Simulation summary

Crystal; Space group; Case; Theory; Remark; Result
gaseous bis(ethylcyclopentadienyl)ruthenium (Ru(EtCp)2); -; "C atom (bonded to H, 2 C and Ru; the higher in binding energy of 2 such; one of 4 alike), isolated molecule"; r²SCAN on r²SCAN+rVV10 geometries; -; "atoms-in-molecules (AIM) charge on C in the ground state -0.15 e; atoms-in-molecules (AIM) charge on C with the core vacancy present and its charge counted -1.19 e"
α-cristobalite SiO2(101) surface with 4.9 single silanol groups per nm²; -; "C atom (in a molecule with no bond to the surface; bonded to H, N and C; one of 2 alike) of intact adsorbed pyridine, coverage 0.61 per nm²"; r²SCAN on r²SCAN+rVV10 geometries; -; "atoms-in-molecules (AIM) charge on C in the ground state 0.57 e; atoms-in-molecules (AIM) charge on C with the core vacancy present and its charge counted -0.69 e; adsorbate Bader electron gain in the core-hole state (overstates charge transfer) 0.08; range of initial-state C 1s core-level shifts among like atoms (max − min) 0.09 eV"
2×1-reconstructed Si(100) slab with both atoms of every dimer singly H-terminated; -; "C atom (in C2H5; bonded to 2 H and C, and to Si of the surface) of reacted C2H4 (turned into C2H5 (with H from the slab, on Si)), coverage 0.85 per nm²"; r²SCAN on r²SCAN+rVV10 geometries; other products may be lower; "atoms-in-molecules (AIM) charge on C in the ground state -0.60 e; atoms-in-molecules (AIM) charge on C with the core vacancy present and its charge counted -1.36 e; adsorbate Bader electron gain in the core-hole state (overstates charge transfer) 0.30"
4H-SiC; P63mc; Al on Si's site, 4H polytype, charge -1, on the Si site with 4 C at 1.89 to 1.90 Å, atom: C with 3 Si at 1.85 Å and 1 Al at 1.97 Å, 2.0 Å from the defect; DFT-r2SCAN; -; "QTAIM atomic charge of C in the ground state -2.79 e; change in C Bader charge relative to the perfect crystal -0.06 e"
hydroxylated α-Al2O3(0001) termination with 15.3 μ-OH/nm²; -; "C atom (in CH3; bonded to 3 H, and to O of the surface) of reacted CH2 (turned into CH3 (with H from the slab, on O)), coverage 0.73 per nm²"; r²SCAN on r²SCAN+rVV10 geometries; other products may be lower; "atoms-in-molecules (AIM) charge on C in the ground state 0.54 e; atoms-in-molecules (AIM) charge on C with the core vacancy present and its charge counted -0.57 e; adsorbate Bader electron gain in the core-hole state (overstates charge transfer) 0.63"
clean β-Si3N4(0001) surface; -; C atom (bonded to H and 2 C, and to N of the surface) of intact adsorbed pyridine, coverage 0.67 per nm²; r²SCAN on r²SCAN+rVV10 geometries; the surface is metastable, as it has a lower form; "atoms-in-molecules (AIM) charge on C in the ground state 0.34 e; atoms-in-molecules (AIM) charge on C with the core vacancy present and its charge counted -0.65 e; adsorbate Bader electron gain in the core-hole state (overstates charge transfer) 0.78"
p(2×2)-O/Ir(111) (0.25 ML, fcc hollow); -; C atom (bonded to 3 H and C) of intact adsorbed acetic acid, coverage 0.98 per nm²; r²SCAN on r²SCAN+rVV10 geometries; at best metastable, as a reacted form is lower; atoms-in-molecules (AIM) charge on C in the ground state 0.00 e
surface-hydroxylated m-ZrO2(-111) (4.5 OH_br/nm²); -; "C atom (in C3H9Si; bonded to 3 H and Si; one of 3 alike) of the adsorbed product of the step O-H* + SiMe3(NMe2) → O-SiMe3* + HNMe2, coverage 0.75 per nm²"; r²SCAN on r²SCAN+rVV10 geometries; the product may have lower forms; "atoms-in-molecules (AIM) charge on C in the ground state -0.77 e; atoms-in-molecules (AIM) charge on C with the core vacancy present and its charge counted -1.43 e; adsorbate Bader electron gain in the core-hole state (overstates charge transfer) 0.10"
bare NiAl(110) surface; -; C atom (bonded to 3 H and S) of intact adsorbed MeSH, coverage 1.08 per nm²; r²SCAN on r²SCAN+rVV10 geometries; -; "atoms-in-molecules (AIM) charge on C in the ground state -0.18 e; atoms-in-molecules (AIM) charge on C with the core vacancy present and its charge counted -1.15 e; adsorbate Bader electron gain in the core-hole state (overstates charge transfer) 0.59"
bare Mo(110) slab; -; "C atom (in C2H6In; bonded to 3 H and In) of the adsorbed product of the step InMe3 → InMe2* + Me*, coverage 0.89 per nm²"; r²SCAN on r²SCAN+rVV10 geometries; "the product may have lower forms; a charge-transfer final state, so the main line may lie higher"; "atoms-in-molecules (AIM) charge on C with the core vacancy present and its charge counted -1.18 e; adsorbate Bader electron gain in the core-hole state (overstates charge transfer) 0.79"
clean cubic TaN(100) in a distorted geometry; -; C atom (bonded to N and 2 C) of intact adsorbed aniline, coverage 0.65 per nm²; r²SCAN on r²SCAN+rVV10 geometries; "the thin slab distorts; the surface is metastable, as it has a lower form"; "atoms-in-molecules (AIM) charge on C in the ground state 0.37 e; atoms-in-molecules (AIM) charge on C with the core vacancy present and its charge counted -0.74 e; adsorbate Bader electron gain in the core-hole state (overstates charge transfer) 0.94"
bare TiN(100) surface; -; "C atom (bonded to 3 H and Si; one of 3 alike) of intact adsorbed trimethyl(pyrrolidino)silane, coverage 0.86 per nm²"; r²SCAN on r²SCAN+rVV10 geometries; -; atoms-in-molecules (AIM) charge on C in the ground state -0.69 e
bare RuAl(110); -; "C atom (bonded to 3 H and C; one of 2 alike) of intact adsorbed tricarbonyl(2,3-dimethylbutadiene)ruthenium, coverage 1.00 per nm²"; r²SCAN on r²SCAN+rVV10 geometries; "at best metastable, as a reacted form is lower; the hole is probably overscreened in this small cell; a charge-transfer final state, so the main line may lie higher"; "atoms-in-molecules (AIM) charge on C with the core vacancy present and its charge counted -1.12 e; adsorbate Bader electron gain in the core-hole state (overstates charge transfer) 0.77"
hydroxylated m-HfO2(-111) with terminal and bridging OH coverages of 2.3 and 2.3 nm⁻²; -; C atom (bonded to O and Co) of intact adsorbed CoCp(CO)2, coverage 0.76 per nm²; r²SCAN on r²SCAN+rVV10 geometries; a bond of the surface opens; atoms-in-molecules (AIM) charge on C in the ground state 0.88 e
gaseous acetylacetone (enol) (Hacac); -; C atom (bonded to H and 2 C), isolated molecule; r²SCAN on r²SCAN+rVV10 geometries; -; "atoms-in-molecules (AIM) charge on C in the ground state 0.04 e; atoms-in-molecules (AIM) charge on C with the core vacancy present and its charge counted -1.29 e"
gaseous (dimethylamino)trimethylsilane (SiMe3(NMe2)); -; "C atom (bonded to 3 H and Si; one of 3 alike), isolated molecule"; r²SCAN on r²SCAN+rVV10 geometries; -; "atoms-in-molecules (AIM) charge on C in the ground state -0.65 e; atoms-in-molecules (AIM) charge on C with the core vacancy present and its charge counted -1.35 e; range of initial-state C 1s core-level shifts among like atoms (max − min) 0.08 eV"
MgO(111) after surface hydroxylation, with 13.1 OH/nm² in bridging positions; -; "C atom (in C6H18HfN3; bonded to 3 H and N; one of 6 alike) of the adsorbed product of the step O-H* + Hf(NMe2)4 → O-Hf(NMe2)3* + HNMe2, coverage 1.09 per nm²"; r²SCAN on r²SCAN+rVV10 geometries; the product may have lower forms; "atoms-in-molecules (AIM) charge on C in the ground state 0.38 e; atoms-in-molecules (AIM) charge on C with the core vacancy present and its charge counted -0.75 e; adsorbate Bader electron gain in the core-hole state (overstates charge transfer) 0.13; range of initial-state C 1s core-level shifts among like atoms (max − min) 0.44 eV"
bare GaAs(110) surface; -; C atom (bonded to H and 2 C) of intact adsorbed acetylacetone (enol), coverage 0.74 per nm²; r²SCAN on r²SCAN+rVV10 geometries; -; atoms-in-molecules (AIM) charge on C in the ground state 0.15 e
amorphous InGaZnO4 bearing 6.9 OH groups per square nanometer; -; "C atom (bonded to 3 H and Al; C-Al 1.95 Å) of intact adsorbed AlMe2Cl, coverage 0.86 per nm²"; r²SCAN on r²SCAN+rVV10 geometries; "one small patch, and a learned potential made the glass; the surface is metastable, as it has a lower form; a bond of the surface opens"; "atoms-in-molecules (AIM) charge on C in the ground state -0.66 e; atoms-in-molecules (AIM) charge on C with the core vacancy present and its charge counted -1.36 e; adsorbate Bader electron gain in the core-hole state (overstates charge transfer) 0.10"
bare Co(0001) slab; -; "C atom (in C4H10Al; bonded to 2 H, C and Al; C-C 1.53 Å, C-Al 1.98 Å) of reacted AlEt3 (split into C4H10Al (on Co) and C2H5 (on Co)), coverage 1.19 per nm²"; r²SCAN on r²SCAN+rVV10 geometries; "other products may be lower; the hole is probably overscreened in this small cell"; "atoms-in-molecules (AIM) charge on C with the core vacancy present and its charge counted -1.29 e; adsorbate Bader electron gain in the core-hole state (overstates charge transfer) 0.68"
(111)-oriented bixbyite In2O3 with a bare surface; -; "C atom (in C5H7O2; bonded to 3 H and C; one of 2 alike) of reacted acetylacetone (enol) (split into C5H7O2 (on In) and H (on O)), coverage 0.56 per nm²"; r²SCAN on r²SCAN+rVV10 geometries; other products may be lower; "atoms-in-molecules (AIM) charge on C in the ground state -0.11 e; atoms-in-molecules (AIM) charge on C with the core vacancy present and its charge counted -1.15 e; adsorbate Bader electron gain in the core-hole state (overstates charge transfer) 0.15; range of initial-state C 1s core-level shifts among like atoms (max − min) 0.24 eV"
O(2×2)/Ru(0001) surface with hcp-site O at 1/4 ML coverage; -; C atom (bonded to 2 C and S) of intact adsorbed PhSH, coverage 0.99 per nm²; r²SCAN on r²SCAN+rVV10 geometries; at best metastable, as a reacted form is lower; "atoms-in-molecules (AIM) charge on C in the ground state -0.27 e; atoms-in-molecules (AIM) charge on C with the core vacancy present and its charge counted -1.25 e; adsorbate Bader electron gain in the core-hole state (overstates charge transfer) 0.63"
gaseous bis(1-dimethylamino-2-methyl-2-propoxo)germanium (Ge(dmamp)2); -; "C atom (bonded to 3 H and C; the lower in binding energy of 2 such; one of 2 alike), isolated molecule"; r²SCAN on r²SCAN+rVV10 geometries; -; "atoms-in-molecules (AIM) charge on C in the ground state -0.05 e; atoms-in-molecules (AIM) charge on C with the core vacancy present and its charge counted -1.11 e; range of initial-state C 1s core-level shifts among like atoms (max − min) 0.05 eV"
bare Cu(111); -; "C atom (bonded to 3 H and P; one of 3 alike) of intact adsorbed PMe3, coverage 1.14 per nm²"; r²SCAN on r²SCAN+rVV10 geometries; -; atoms-in-molecules (AIM) charge on C in the ground state -0.65 e